Simulation summary

C34H18O2 [No. 5] was studied in r2SCAN+rVV10 shifted to the HSE06 gap, where its refractive index at 589 nm (at 16° from c) equals 1.86, its refractive index at 589 nm (along b) equals 2.33 and its refractive index at 589 nm (at 28° from a) equals 2.35.